Calculated properties

When an adlayer of C6H6 on Mo(110) (1.12 nm² cell) is calculated with optB88-vdW//rev-vdW-DF2 (remark: not checked against measurements; a forced packing, past saturation), the mean adsorption energy (per adsorbate, negative for favorable adsorption) at a surface density of 3.6 nm⁻² is -1.33 eV.
We ran harmonic transition-state theory on r²SCAN+rVV10//rev-vdW-DF2 on the reaction Cu(acac)* → Cu* + acac* on Al-terminated θ-CuAl2(001) (acac: acetylacetonate) (remark: the same calculation in rev-vdW-DF2 missed its lab check on barriers; the surface itself rearranges; the saddle has no imaginary mode on a rigid slab) and found that its log10 of the forward rate constant in s⁻¹ at 200 °C is 9.5, its log10 of the forward rate constant in s⁻¹ at 300 °C is 10.1, its log10 of the forward rate constant in s⁻¹ at 400 °C is 10.5 and its 300 °C reverse rate constant per site at unit coverages, log10(k/s⁻¹) is 6.4.
When a two-atom system of uncharged Mo and Os in free space (lowest state found, E(AB) − E(A) − E(B)) is calculated with scalar-relativistic MP2 (remark: not checked against measurements; lacks spin-orbit coupling, which matters here; less sure, as one determinant describes the pair poorly), the two-body interaction energy at 1.1 Å separation is 132.4 eV.
We ran r2SCAN on polar orthorhombic (Pca21) ZrO₂ with In on 6.25% of the cation sites and compensating vacancies on 1.56% of the O sites (cell and ions relaxed to zero stress, single Zr₃₀In₂O₆₃ SQS cell) (remark: not checked against measurements) and found that its direction-averaged optical permittivity is 4.98.
When substitutional O (O_Ta) in the off-centre configuration in TaSi₂ (tantalum disilicide) in P6₂22, #180 is calculated with LAK + defect scattering theory (remark: not checked against measurements), the Δρ0,avg/c in the dilute limit is 72.8 μΩ cm per at.%.
We ran r²SCAN+rVV10 on the reaction O-H* + Ru(tmm)(CO)3 → O-Ru(CO)3(tmm·H)* (Ru(tmm)(CO)3 = tricarbonyl(trimethylenemethane)ruthenium) at a full inhibitor layer of acetic acid (bound by AcOH + OH* → C2H3O2* + H2O; 5.7 per nm²), less one molecule per cell, on wurtzite-type CoO(0001) surface with a bridging OH coverage of 5.7 nm⁻² (model of the native oxide of Co) (surface cell area 1.40 nm²) (remark: not checked against measurements; other bonds change too) and found that its reaction energy to the adsorbed products, relative to the separated reactants is -0.97 eV.
When C on O's site next to F on O's site in HfZrO4 in Pc (polar orthorhombic phase, Hf and Zr in alternate (001) planes, charge -1, on the O site with 2 Hf at 2.12 to 2.24 Å and 2 Zr at 2.15 to 2.26 Å and the O site with 2 Zr at 2.03 to 2.16 Å and 1 Hf at 2.13 Å) is calculated with r2SCAN, the atoms-in-molecules (AIM) charge of one hafnium atom 1.8 Å from the defect's center is 2.53 e, the atoms-in-molecules (AIM) charge of one zirconium atom 1.8 Å from the defect's center is 2.47 e, the atoms-in-molecules (AIM) charge of one oxygen atom 2.5 Å from the defect's center is -1.34 e, the atoms-in-molecules (AIM) charge of one zirconium atom 2.7 Å from the defect's center is 2.51 e, the average Bader charge of 2 O atoms 2.7 Å from the defect center is -1.33 e and the atoms-in-molecules (AIM) charge of one oxygen atom 2.9 Å from the defect's center is -1.33 e.
When a free-standing (001) film of 6 cation layers cut from polar orthorhombic (Pca21) ZrO2 (polar axis c, 1×2 cell, with 2 × (OH⁻ added on the positive face and H⁺ added on the negative face) per 53 Å² cell) is calculated with HSE06 on r²SCAN+rVV10 geometries (remark: not checked against measurements; sensitive to the arrangement of H; the k-mesh can miss a band edge), the IE (positive polar face) is 7.53 eV, the ionisation energy I of the surface with negative bound charge is 6.52 eV, the EA (positive polar face) is 2.36 eV, the E_vac − E_CBM at the negative polar face is 1.36 eV and the theoretical E_gap (counting any surface states) is 5.17 eV.
When gas-phase CoCl₂⁺ production via e⁻ + CoCl₂(AsH₃) → CoCl₂⁺ + AsH₃ + 2e⁻ is calculated with CCSD(T)//ωB97X-D3(BJ) (remark: not checked against measurements), the 0 K thermochemical threshold energy is 11.13 eV.
We ran DD-RSH-CAM on C on Se's site in cristobalite-like GeSe2 in I-42d (remark: a further charge may be stable) and found that its highest thermodynamically stable charge state is 0.00 e and its lowest stable net charge is -2 e.
When CHCCHCHCCH adsorbed on the Ru(10-11) surface is calculated with rev-vdW-DF2, the ZPE change on adsorption is 0.02 eV, the Bader charge on the adsorbate (net) is -1.24 e, the change in work function due to adsorption of one adsorbate per 0.93 nm² is -0.85 eV and the maximum harmonic vibrational wavenumber of the adsorbate is 3043 1/cm.
We ran PBEsol on anatase TiO₂ with 1 Ti replaced by Hf in a supercell of 8 formula units ((001)-oriented film under 0% biaxial strain, space group P-42m, axes of the ideal anatase cell with a ≤ b) (remark: not checked against measurements) and found that its unit-cell edge length a is 3.795 Å, its b is 3.795 Å, its length of lattice vector c is 9.704 Å and its Vf.u. is 34.93 Å³.